Calculated properties

| Formula | Case | Method | Remark | Result |
|---|---|---|---|---|
| non-crystalline In–Ga–Zn oxide with [In]:[Ga]:[Zn] = 5:1:3 | H atom (of a hydroxyl; nearest O at 1.006 and 1.66 Å; its O has Zn at 2.04 Å (which has 4 O), In at 2.17 Å (5 O), In at 2.25 Å (6 O)) at interstitial H (charge -1; as a hydroxyl; nearest metals Zn at 2.7 Å, In at 2.8 Å, In at 2.8 Å, In at 2.8 Å and Zn at 2.9 Å) | HSE06 on r2SCAN geometries | such values missed their lab check, which had only other elements; a learned potential made the glass; it may ionize in a larger cell; metals trap two of the electrons, and in HSE06 such forms are almost never as stable as charge +1; includes a lasting rearrangement of the glass | C_Q(²H) 0.180 MHz; EFG tensor asymmetry 0.03 |
| bare (110) face of tungsten | Mo(CO)6 adsorbed on a full inhibitor layer of benzaldehyde (bound by benzaldehyde → C7H5O* + ½ H2; 2.0 per nm²), cell footprint 1.48 nm² | r2SCAN+rVV10 | - | shortest oxygen–tungsten distance, from the molecule to the surface 2.19 Å; height of the precursor Mo atom above the topmost heavy atom of the undisturbed layer 2.9 Å; net charge of the adsorbed molecule by Bader charge analysis -0.24 e |
| amorphous Si3N4, surface groups: 4.3 NH2/nm² + 4.3 NH/nm² | reaction [C2H2N3]* + HfCl4 → Cl* + [C2H2N3]HfCl3 at a full inhibitor layer of 1,2,4-triazole (bound by triazole + NH2* → C2H2N3* + NH3; 3.4 per nm²), 1.16 nm² periodic slab, gas held at 10 Pa | transition-state theory on ωB97M-V//r2SCAN+rVV10 | not checked against measurements; its edge-sharing tetrahedra may be unusually reactive; one patch of a glass that a learned potential made; the slab has a lower form; with estimated vibrations | log10 of the first-order rate constant for reaction of the adsorbed species, in s⁻¹, at 250 °C -10.1 |
| initially bare amorphous-phase InGaZnO4 after a surface uptake of 3.4 × 10¹⁴ H atoms/cm² | reaction 1/2 H2(g) → H(surface), simulation cell with a 1.16 nm² cross-section parallel to the surface | HSE06//r2SCAN+rVV10 | not checked against measurements; a rebuilt layer, which a real surface needn't reach; one patch of a glass that a learned potential made | mean reaction energy between zero coverage and this coverage -0.83 eV |
| dissociation of adsorbed CH4 into adsorbed CH3 and H on Ru(10-11) | - | r2SCAN+rVV10//rev-vdW-DF2 | the same calculation in rev-vdW-DF2 missed its lab check | activation energy from the adsorbed reactant 0.58 eV; transition-state level on the energy profile, with the gas-phase reactant as zero 0.31 eV |
| substitutional Ni on the Al site at the NiAl(110)/Ru(0001) coincidence interface | antisite coverage of one per 0.93 nm², surface unit cells matched 8:15, relative rotation 30°, -0.2% and -2.2% strain on Ru | RPBE | the same calculation in r2SCAN missed its lab check; an idealized interface, with no sites tried inside the Ru; the conductor would break within itself first | Rice–Wang strengthening energy per antisite atom on the NiAl fracture surface (positive if strengthening, negative if embrittling) 0.21 eV |
| the gas-phase dissociative electron attachment e⁻ + HC3N → NCC + CH⁻ | parent molecule: cyanoacetylene | ωB97M-V//ωB97X-D3(BJ) | not checked against measurements | minimum energy thermochemically required for the reaction at 0 K 7.90 eV |
| amorphous In-Ga oxide (In:Ga = 3:1) | In atom (bonded to 6 O; 2.71 Å from the defect) at interstitial H (charge +1; as a hydroxyl; nearest metals In at 2.7 Å, In at 2.8 Å, In at 2.8 Å, Ga at 3.0 Å and In at 3.2 Å) | r²SCAN | not checked against measurements; a learned potential made the glass; includes a lasting rearrangement of the glass; without the cell's charged background, about 0.2 eV higher per unit of positive charge; with the core hole its sign may differ | In 1s binding energy shift in the initial-state approximation, relative to the In mean in the pristine film -0.46 eV; initial-state In 1s core-level shift (CLS) from the same atom's binding energy in the pristine structure 0.13 eV |
| unsupported 6-cation-layer (010) slab cleaved from ferroelectric o-HfO2 (Pca21) | bulk P along [001], NH3 surface density of 1 per 26 Å² on each of the two faces | r2SCAN on r2SCAN+rVV10 geometries | not checked against measurements | specific surface energy (mean of both faces, relative to the crystal and free NH3 at 0 K) 1.2 J m⁻²; relative energy (references: bulk monoclinic P21/c and free NH3, 0 K) 387.4 meV per cation; energy of the parent bulk crystal relative to the bulk monoclinic (P21/c) phase 61.7 meV per cation; reaction energy per NH3 taken up by the bare film (negative if exothermic) -1.463 eV |
| wurtzite Al0.75Sc0.25N co-doped with Zn (8.33% of cation sites) and Si (8.33% of cation sites) | zero pressure, one Al28Sc12Si4Zn4N48 SQS, single-domain state | GGA-PBEsol | not checked against measurements | e33 2.24 C m⁻²; e31 -0.71 C m⁻²; e15 -0.31 C m⁻²; e31,f piezoelectric coefficient of a substrate-clamped film -1.91 C m⁻² |
| amorphous In-Zn-O with In:Zn = 5:1 | O atom (bonded to 3 In; 2.24 Å from the defect) at an O vacancy holding two H (charge +2; as one H on metal and a hydroxyl; the missing O was bonded to 4 In and 1 Zn; nearest metals Zn at 2.0 Å, In at 2.3 Å, In at 2.6 Å, In at 2.7 Å and In at 2.8 Å) | LAK on r2SCAN geometries | such values missed their lab check; a learned potential made the glass | ¹⁷O quadrupole coupling C_Q (eQV_zz/h) 2.61 MHz |
| a regular Si-Si bond near the interface of Si4O5N2 on Si(001) | 1.0 Å into the Si from interface 1, total charge 0, reaction: Si-Si + NH3 → Si-NH2 + H-Si | HSE | one path at one site in one model; not checked against measurements | forward activation energy 2.41 eV; activation energy for the reverse reaction, E_a,r 1.67 eV; reaction energy, ΔE 0.74 eV |
| gaseous NbH3 | name: niobium trihydride | r2SCAN-D4//ωB97X-D3(BJ) | not checked against measurements | anion vertical electron detachment energy (VEDE) 1.53 eV |
| orthorhombic ScRuSi | - | PBEsol + Boltzmann transport | the same calculation in r2SCAN missed its lab check; the mean free path is too short for Boltzmann transport to be reliable | phonon-limited electrical resistivity along a at 673 K 280 μΩ-cm; electron-phonon resistivity at 673 K along [010] 98.0 μΩ-cm; ρ_ph along the c axis at 673 K 166 μΩ-cm; direction-averaged phonon-limited resistivity at 673 K 151 μΩ-cm |
| amorphous Al2O3 with 7.2 OH per nm² | reaction HfCpCl3 → Hf(C5H5)Cl2* + Cl* (with one of the surface's OH pulled off it and onto the Hf in the product's settled form; HfCpCl3 = trichloro(cyclopentadienyl)hafnium), 1.11 nm² cell, gas at 10 Pa | transition-state theory on ωB97M-V//r2SCAN+rVV10 | r2SCAN+rVV10 missed its lab check on sticking probabilities; includes a surface proton's move; one patch of a glass that a learned potential made; other bonds change too; the saddle may be that of another motion; the slab has a lower form | log10 of the first-order rate constant for reaction of the adsorbed species, in s⁻¹, at 250 °C 2.8 |
| O vacancy with added H near the interface of amorphous HfO2 on monolayer WSe2 | in the amorphous HfO2, 2.0 Å away from interface 1 | r2SCAN+rVV10 | one site in one model; the passivant doesn't stay bonded at the defect; this method missed its lab check | d(O-H), q = +3 0.968 Å; harmonic O–H stretching wavenumber in charge state +3 3696 cm⁻¹; anharmonic O-H stretch LVM frequency, charge state +3 3497 cm⁻¹; harmonic O–deuterium stretch wavenumber, q = +3 2690 cm⁻¹; anharmonically corrected O-D stretch wavenumber for charge state +3 2585 cm⁻¹ |
| gas-phase reaction Cu(hfac)2 + H2O → Cu(OH)(hfac) + Hhfac | hfac: hexafluoroacetylacetonato | ωB97M(2)//PBE0-D3(BJ) | not checked against measurements | reaction enthalpy change, ΔH_rxn (298 K) 122.1 kJ mol⁻¹ |
| (0001) surface of cobalt with all fcc hollow sites occupied by hydrogen atoms | reaction SiMe3(NMe2) → SiMe3* + NMe2* (with further changes of bonds; SiMe3(NMe2) = (dimethylamino)trimethylsilane), 0.84 nm² periodic slab, gas held at 10 Pa | transition-state theory on optB88-vdW//r2SCAN+rVV10 | r2SCAN+rVV10 missed its lab check on sticking probabilities; another reaction may be faster; with estimated vibrations | log10 of the first-order rate constant for reaction of the adsorbed species, in s⁻¹, at 250 °C -11.9 |
| OH⁻ attack on a SiH(GeH3)(OH)-GeH3 cluster representing SiGe with Si–Ge bond rupture in aqueous medium | 3 added explicit waters, c(etchant) = 1 mol/L, along the associative path | ωB97M-V/SMD//B3LYP-D4 | this method missed its lab check | free energy of the product complex with respect to the isolated reactants at 25 °C -92.4 kJ mol⁻¹ |
| Y adatom on a free-standing 1T-PtS2 monolayer containing a single top-layer S vacancy | - | HSE06+rVV10 on r2SCAN+rVV10 geometries | not checked against measurements; a trap on the path costs more to leave; from below, a trap on the path costs more to leave | crossing barrier from the upper face to the lower face, with the landed adatom as initial state 1.87 eV; energy barrier for penetration through the sheet from below, measured from the landing site 1.41 eV |
| I adsorbed on clean NiAl(110), coverage 13.0 nm⁻² | reaction HI(g) → I(surface) + 1/2 H2(g), simulation cell with a 0.92 nm² cross-section parallel to the surface | rev-vdW-DF2//r2SCAN+rVV10 | r2SCAN+rVV10 missed its lab check; a rebuilt layer, which a real surface needn't reach | mean reaction energy between zero coverage and this coverage -0.78 eV |
| one Rh atom on a free-standing 1H-MoS2 sheet with an isolated Mo vacancy | - | r2SCAN+rVV10 | not checked against measurements; a trap on the path costs more to leave; assumes that the spin changes freely; leaving the opening costs more | E_b for penetration through the sheet, from the landing site 0.12 eV |
| BN adsorption on Si-terminated MnP-type RhSi(011), axes ordered b < a < c | - | rev-vdW-DF2 | - | q_Bader(ads) -0.88 e; work function shift on adsorption at 1 adsorbate per 1.58 nm² 0.17 eV; wavenumber of the stiffest harmonic adsorbate mode 1449 cm⁻¹ |
| amorphous Ga-Zn-O with Ga:Zn = 1:5 | Zn atom (bonded to 3 O and 1 H; to 4 O without the defect; 1.77 Å from the defect) at an O vacancy holding two H (charge 0; as two H on metals; the missing O was bonded to 2 Ga and 1 Zn; nearest metals Ga at 1.7 Å, Zn at 1.9 Å, Ga at 2.9 Å, Zn at 3.4 Å and Zn at 3.6 Å) | r²SCAN | such values missed their lab check; a learned potential made the glass; includes a lasting rearrangement of the glass | C_Q(⁶⁷Zn) 24.6 MHz; EFG tensor asymmetry 0.86 |